Computed values

compound; symmetry; functional; heat of formation [eV per atom]
ordered InAs₀.₂₅Sb₀.₇₅; I4̄2m, no. 121; LDA; -0.13
Ti3RhPt2; P4/mmm; r²SCAN; -0.90
Ga3AlPBi3; Pmm2; r²SCAN; -0.11
SiGe; P-4m2; optPBE-vdW; 0.02
Sn₅SSe₂Te₂; R3m, no. 160; vdW-DF2; -0.43
ZnVGe; P4/nmm; r²SCAN; -0.17
Ta2CO; P4/mmm; r2SCAN+rVV10; -0.94
V₇Mo; I4/mmm, no. 139; PET-OMat-S (machine-learned potential); -0.03